DFT results

MACE-MPA-0 (machine-learned potential) run on alpha-quartz silicon dioxide [#154] finished: energy per atom referenced to the P41212 structure = 8.87 meV/atom